DFT results

RPBE//rev-vdW-DF2 predicts that the reaction Ru(EtCp)(dmpd)* + O* → Ru(cyclo[C(CH2CH3)CCHCHCH])(dmpd)* + OH* on Ru(10-15) (dmpd: 2,4-dimethylpentadienyl) (remark: the barrier may be far too high, as the path may not begin at the reactant's lowest pose) has an activation barrier from the separately adsorbed reactants of 2.24 eV.
optB88-vdW//rev-vdW-DF2 gives cyclo[C(CH₂CH₃)(O)CCHCHCHCH]_ad + O_ad → cyclo[C(CH₂CH₃)(O)CCCHCHCH]_ad + OH_ad on the (321) surface of Mo (remark: the same calculation in rev-vdW-DF2 missed its lab check) an activation barrier from the separately adsorbed reactants of 1.37 eV.
RPBE//rev-vdW-DF2 gives cyclo[CCH₂CH₂CHCCH₂CH₂CH]_ad + O_ad → cyclo[CCH₂CH₂CHCCHCH₂CH]_ad + OH_ad on the (111) surface of Ir an activation barrier from the separately adsorbed reactants of 1.26 eV.